First-principles data

Q: What does LDA give for the (0 1 0) face of monoclinic Ni$_{2}$PI in Cm (3.7 Å thin film)?
A: The work function Φ is 4.87 eV.

Q: What does PBEsol give for the (010) surface of Hf2TaC3 in Immm (9.1 Å film)?
A: The work function Φ is 3.68 eV.

Q: What does LDA give for the (0 0 1) face of orthorhombic IrNbSi in Pnma (7.3 Å thin film)?
A: The work function Φ is 4.50 eV.

Task: estimate the PBE+D3(BJ) result for $\mathrm{As_{Se}}$ in a sheet of SiSSe (1 in every 12 substituted) (remark: doubtful).
Answer: work function Φ 5.50 eV

Task: estimate the PBEsol result for the (10$\bar{1}$0) face of hexagonal cobalt monoaluminide in P6$_{3}$/mmc (7.0 Å thin film) (remark: doubtful: the cells may differ in a second way, such as a distortion that only some of them made, so their differences needn't come from the stated change).
Answer: work function Φ 4.45 eV

Task: estimate the PBE+D3(BJ) result for an atomically thin sheet of rhombohedral BiInPCl in R3m (number of layers: 1) (remark: doubtful).
Answer: work function Φ 5.16 eV

Task: estimate the PBEsol result for the (1 1 0) face of orthorhombic ordered NiGe$_{0.5}$Si$_{0.5}$ in Pmm2 (9.1 Å thin film).
Answer: work function Φ 4.74 eV

Task: estimate the PBEsol result for the (0 1 0) face of monoclinic In$_{2}$Mg in C2/m (4.3 Å thin film) (remark: doubtful).
Answer: work function Φ 3.76 eV

Task: estimate the PBEsol result for the (110) surface of YAlSi in Cmcm (3.7 Å film).
Answer: work function Φ 3.25 eV

Task: estimate the r2SCAN result for the (0 0 1) face of orthorhombic Co$_{2}$MoB$_{4}$ in Immm (18.5 Å thin film).
Answer: work function Φ 5.05 eV

Q: What does PBE give for the (100) surface of Ru2PAs in Pmn21 (9.6 Å film)?
A: The work function Φ is 4.90 eV.

Task: estimate the PBE result for the (100) surface of IrCuAl4 in I422 (9.1 Å film).
Answer: work function Φ 4.23 eV

Task: estimate the PBEsol result for the (1 1 0) face of orthorhombic NiCoGeSi in Pmm2 (9.0 Å thin film).
Answer: work function Φ 4.85 eV

Q: What does RPBE give for an atomically thin sheet of tetragonal CuCa$_{2}$O$_{2}$Br$_{2}$ in I4/mmm (layer count 3)?
A: The work function Φ is 5.40 eV.

Q: What does vdW-DF2 give for the (10$\bar{1}$0) face of hexagonal diplatinum silicide in P$\bar{6}$2m (16.9 Å thin film)?
A: The work function Φ is 5.14 eV.
When Pt2Si (I4/mmm) is measured, the work function is 5.6 eV.

Task: estimate the WC result for a (010)-cut slab of platinum monogermanide (thickness ≈ 7 Å).
Answer: work function Φ 4.80 eV

Task: estimate the PBEsol result for the (1 0 0) face of monoclinic PdFeAs$_{2}$Se$_{2}$ in P2$_{1}$ (17.5 Å thin film) (remark: doubtful).
Answer: work function Φ 4.84 eV

Task: estimate the LDA result for neutral $\mathrm{Te_{Sb}}$ (site 2 of 2) in a sheet of GST-124 (calculated in a cell of 28 atoms) (remark: doubtful).
Answer: work function Φ 5.31 eV

Task: estimate the RPBE result for the (001) surface of rutile VO2 in P42/mnm (4.3 Å film).
Answer: work function Φ 4.81 eV
Experiment gives VO2 (P21/c) a work function of 4.81 eV.

Task: estimate the LDA result for the (10$\bar{1}$0) face of hexagonal indium monophosphide in P6$_{3}$/mmc (10.1 Å thin film).
Answer: work function Φ 5.50 eV
In experiments on InP (zincblende, F-43m), the work function is 4.65 eV.

Q: What does LDA give for an atomically thin sheet of iron monosulfide?
A: The work function Φ is 5.08 eV.

Task: estimate the PBE+D3(BJ) result for an atomically thin sheet of monoclinic SnVSe$_{4}$ in C2/m (number of layers: 1).
Answer: work function Φ 5.42 eV

Task: estimate the PBE result for the (0 1 0) face of MnP-type palladium monogermanide in Pnma (5.4 Å thin film).
Answer: work function Φ 4.38 eV

Task: estimate the r2SCAN result for a (110)-cut slab of Al$_{2}$CoIr (about 8 Å thick, with silver in place of the outermost aluminum) (remark: doubtful).
Answer: work function Φ 4.67 eV

Q: What does PBEsol give for the (0001) surface of hcp Cd in P63/mmc (7.9 Å film)?
A: The work function Φ is 4.12 eV.
Experimentally, Cd (hcp, P63/mmc) has a work function of 4.08 eV.

Task: estimate the PBEsol result for the (1 0 0) face of orthorhombic NiFeB$_{2}$ in Pmn2$_{1}$ (7.7 Å thin film) (remark: doubtful).
Answer: work function Φ 5.19 eV

Task: estimate the PBE+D3 result for a (10$\bar{1}$0)-cut slab of CuAuSb$_{2}$ (about 11 Å thick, with lead in place of the outermost antimony).
Answer: work function Φ 3.82 eV

Q: What does PBEsol give for the (0 1 0) face of orthorhombic W$_{3}$Ti in Cmmm (4.5 Å thin film)?
A: The work function Φ is 4.69 eV.

Task: estimate the PBEsol result for the (11$\bar{2}$0) face of hexagonal MgBC in P$\bar{6}$m2 (5.7 Å thin film).
Answer: work function Φ 3.37 eV

Q: What does PBEsol give for the (001) surface of epsilon-FeSi in P213 (8.8 Å film) (remark: doubtful)?
A: The work function Φ is 4.56 eV.

Q: What does r2SCAN give for the (111) surface of NaTl-type LiZn in Fd-3m (7.0 Å film)?
A: The work function Φ is 2.85 eV.

Task: estimate the PBE result for the (1 1 1) face of cubic gold in Fm$\bar{3}$m (7.2 Å thin film).
Answer: work function Φ 5.18 eV
Experiment gives the (111) surface of Au (Fm-3m) a work function of 5.26 eV (fcc, single crystal, (111) face).